First-principles data

Vanadium incorporated on the W sublattice in Nb₅WC₃ [P3m1] (1-in-4 replacement) was studied in GGA-PBEsol, where its substitution energy E_sub equals -0.43 eV. Within BEEF-vdW, Ge incorporated on the Al sublattice in Ag₇Al [Fm-3m] (1-in-4 replacement) (remark: doubtful: it includes the strain energy of another functional's geometry) is found to have a substitution energy E_sub of 0.56 eV. Pd incorporated on the Ca sublattice in Ca₂Al₂O₅ (dicalcium aluminate) [Ima2] (1-in-8 replacement) was studied in DFT-LDA (remark: doubtful: it includes the strain energy of another functional's geometry), where its substitution energy E_sub equals 7.83 eV. Zn incorporated on the Ni sublattice (site 7 of 7) in IrNi₇GeSi₇ [Pm] (1-in-14 replacement) was studied in r²SCAN, where its substitution energy E_sub equals 1.84 eV.